orthorhombic Y3Pd4Ge4 [Immm]; r2SCAN; average partial charge on yttrium by Bader partitioning 1.78 e; average partial charge on palladium by Bader partitioning -0.87 e; average partial charge on germanium by Bader partitioning -0.47 e
tetragonal VMn6Ge [P4/mmm]; r2SCAN; average partial charge on vanadium by Bader partitioning 0.52 e; average partial charge on manganese by Bader partitioning 0.07 e; average partial charge on germanium by Bader partitioning -0.94 e
LiSn(CO3)(PO4) [P21/m]; r2SCAN; average partial charge on lithium by Bader partitioning 0.92 e; average partial charge on tin by Bader partitioning 2.71 e; average partial charge on carbon by Bader partitioning 2.32 e; average partial charge on phosphorus by Bader partitioning 3.91 e; average partial charge on oxygen by Bader partitioning -1.41 e
Y6N5 [C2/m]; r2SCAN; average partial charge on yttrium by Bader partitioning 1.79 e; average partial charge on nitrogen by Bader partitioning -2.01 e
orthorhombic NbVGa [Imma]; r2SCAN; average partial charge on niobium by Bader partitioning 0.52 e; average partial charge on vanadium by Bader partitioning 0.33 e; average partial charge on gallium by Bader partitioning -0.85 e
tetragonal RbKGeBr4 [I4mm]; r²SCAN+rVV10; average partial charge on rubidium by Bader partitioning 0.87 e; average partial charge on potassium by Bader partitioning 0.88 e; average partial charge on germanium by Bader partitioning 0.99 e; average partial charge on bromine by Bader partitioning -0.68 e
orthorhombic BaAg4Se3 [Cmcm]; r2SCAN; average partial charge on silver by Bader partitioning 0.25 e; average partial charge on barium by Bader partitioning 1.49 e; average partial charge on selenium by Bader partitioning -0.83 e
orthorhombic PrCo2Ga8 [Pbam]; r2SCAN; average partial charge on praseodymium by Bader partitioning 1.42 e; average partial charge on cobalt by Bader partitioning -0.54 e; average partial charge on gallium by Bader partitioning -0.04 e
Ba2Mg3GaGe4 [P-4m2]; r2SCAN; average partial charge on barium by Bader partitioning 1.22 e; average partial charge on magnesium by Bader partitioning 1.50 e; average partial charge on gallium by Bader partitioning 0.00 e; average partial charge on germanium by Bader partitioning -1.74 e
KBS2 [R-3c]; r2SCAN; average partial charge on potassium by Bader partitioning 0.84 e; average partial charge on boron by Bader partitioning 1.77 e; average partial charge on sulfur by Bader partitioning -1.31 e
tetragonal Ba2Sb [I4/mmm]; r²SCAN+rVV10; average partial charge on barium by Bader partitioning 0.97 e; average partial charge on antimony by Bader partitioning -1.93 e
ScIr3 [I4/mmm]; r2SCAN; average partial charge on scandium by Bader partitioning 1.64 e; average partial charge on iridium by Bader partitioning -0.55 e
monoclinic Mg5Sn6 [C2/m]; r2SCAN; average partial charge on magnesium by Bader partitioning 1.50 e; average partial charge on tin by Bader partitioning -1.25 e
tetragonal CrFe2PtN [P4/mmm]; r2SCAN; average partial charge on chromium by Bader partitioning 1.15 e; average partial charge on iron by Bader partitioning 0.88 e; average partial charge on platinum by Bader partitioning -1.34 e; average partial charge on nitrogen by Bader partitioning -1.58 e
tetragonal MgGaSn2 [P4/mmm]; r2SCAN; average partial charge on magnesium by Bader partitioning 1.50 e; average partial charge on gallium by Bader partitioning -0.27 e; average partial charge on tin by Bader partitioning -0.62 e
monoclinic C16H16ClNO3 [P2_1]; r²SCAN+rVV10; average partial charge on carbon by Bader partitioning 0.25 e; average partial charge on hydrogen by Bader partitioning 0.06 e; average partial charge on oxygen by Bader partitioning -1.16 e; average partial charge on nitrogen by Bader partitioning -1.30 e; average partial charge on chlorine by Bader partitioning -0.27 e
orthorhombic Ba3AgIn2 [Cmmm]; r2SCAN; average partial charge on barium by Bader partitioning 1.11 e; average partial charge on silver by Bader partitioning -1.16 e; average partial charge on indium by Bader partitioning -1.09 e
CaRhIr [Imma]; r2SCAN; average partial charge on calcium by Bader partitioning 1.36 e; average partial charge on rhodium by Bader partitioning -0.56 e; average partial charge on iridium by Bader partitioning -0.80 e
tetragonal Hf2Zr6Pd3Ag [P4/mmm]; r2SCAN; average partial charge on palladium by Bader partitioning -1.55 e; average partial charge on silver by Bader partitioning -1.13 e
triclinic C8H10Br3NO8Pb [P-1]; r²SCAN+rVV10; average partial charge on nitrogen by Bader partitioning -1.27 e; average partial charge on hydrogen by Bader partitioning 0.59 e; average partial charge on lead by Bader partitioning 1.49 e; average partial charge on carbon by Bader partitioning 0.50 e; average partial charge on oxygen by Bader partitioning -1.25 e; average partial charge on bromine by Bader partitioning -0.06 e
orthorhombic Pa4OsRh3 [Pmm2]; r2SCAN; average partial charge on protactinium by Bader partitioning 1.45 e; average partial charge on osmium by Bader partitioning -1.58 e; average partial charge on rhodium by Bader partitioning -1.41 e
trigonal RbSrNpBr6 [P-31c]; r²SCAN+U; average partial charge on rubidium by Bader partitioning 0.88 e; average partial charge on strontium by Bader partitioning 1.60 e; average partial charge on neptunium by Bader partitioning 2.01 e; average partial charge on bromine by Bader partitioning -0.75 e
orthorhombic MoFe6Al5 [Cmmm]; r2SCAN; average partial charge on molybdenum by Bader partitioning 0.14 e; average partial charge on iron by Bader partitioning -1.35 e; average partial charge on aluminum by Bader partitioning 1.59 e
Ga2BiP [I-42d]; r²SCAN+rVV10; average partial charge on gallium by Bader partitioning 0.60 e; average partial charge on bismuth by Bader partitioning -0.32 e; average partial charge on phosphorus by Bader partitioning -0.87 e